We ran GGA-PBE on In₂PSb (No. 160) (remark: doubtful) and found that its density of states N(E) averaged over approximately EF ± 0.2 eV is 0.048 states/eV per atom. When the WMoN₂ (101̄0) surface (No. 164) (thickness t = 4.9 Å) is calculated with r²SCAN (remark: doubtful), the density of states N(E) averaged over approximately EF ± 0.2 eV is 0.358 states/eV per atom.